First-principles data

At the r2SCAN shifted to the HSE06 gap level, GaZn2PN4 (I-4, No. 82) shows an onset of direct absorption at 1 per μm of 4.45 eV, a calculated onset above band gap of 0.56 eV, an onset of direct absorption at 10 per μm of 5.39 eV, a direct absorption at 589 nm of 0.00 per μm and an efficiency of an ideal solar cell 0.5 μm thick by direct absorption of 0.0 %.
According to r2SCAN, PdAcSi3 (I4mm, No. 107) has an interband ε2 (0.5 eV) of 38, an interband ε2 (0.75 eV) of 26, an interband ε2 (1 eV) of 23, an interband ε2 (1.25 eV) of 23, an interband ε2 (1.5 eV) of 22 and an interband ε2 (2 eV) of 21.
At the r2SCAN level, PtNi5Fe6 (Cmmm, No. 65) shows a magnetisation of 1.76 T and a spin polarisation at Fermi level of -49 %.
At the r2SCAN+rVV10 level, SrSnSeS (Pmm2) shows a field gradient Vzz (Se) of 17.5 ×10²¹ V/m², a field gradient's asymmetry (Se) of 0.22, a field gradient Vzz (S) of -8.32 ×10²¹ V/m², a field gradient's asymmetry (S) of 0.60, a quadrupole coupling size (S) of 14.0 MHz and a highest NQR line (S) of 7.38 MHz.
Experiment gives MnSO4 (CrVO4 type) an ordered moment of 4.8 μB (for Mn, neutron diffraction). At the r2SCAN+U level, MnSO4 (Pmn21) shows a largest spin moment within a sphere of 4.27 μB and a best other order less best altermagnet of -2.0 meV per magnetic atom.
According to r2SCAN, Mg6Ca6Ba (Immm, No. 71) has a permittivity at 633 nm (ε1) of -9.1 and a permittivity at 633 nm (ε2) of 4.9.
At the r2SCAN level, ZrNiAl-type SnPdLa shows an electrons per atom (filled shells, Sn 5s) of 1.4, a band centre from the Fermi level (filled shells, Sn 5s) of -7.63 eV, an electrons per atom (filled shells, Sn 5p) of 2.7 and a band centre from the Fermi level (filled shells, Sn 5p) of -2.66 eV.
According to r2SCAN, ScZr2Ag (Cm) has a field gradient Vzz (Sc) of -1.85 ×10²¹ V/m², a field gradient's asymmetry (Sc) of 0.14, a quadrupole coupling size (Sc) of 9.83 MHz, a highest NQR line (Sc) of 2.10 MHz, a field gradient Vzz (Ag) of -7.63 ×10²¹ V/m² and a field gradient's asymmetry (Ag) of 0.22.
At the r2SCAN level, Au2PtCa3 (Cmmm, No. 65) shows a states at the Fermi level per eV per atom of its element (Ca 3d) of 0.56, a states at the Fermi level per eV per atom of its element (Pt 5d) of 0.10 and a states at the Fermi level per eV per atom of its element (Au 5d) of 0.037.
At the r2SCAN level, Sn2La6C (Fm-3m, No. 225) shows an elastic constant (C11) of 60.7 GPa, an elastic constant (C12) of 33.6 GPa and an elastic constant (C44) of 29.1 GPa.
At the r2SCAN level, EuGe2-type calcium disilicide shows a mean Bader basin volume (Ca) of 14.5 Å³ and a mean Bader basin volume (Si) of 24.9 Å³.
According to r2SCAN+rVV10, C13H8Br3NO (P-1, No. 2) has a quadrupole coupling size (N) of 3.81 MHz and a highest NQR line (N) of 2.86 MHz.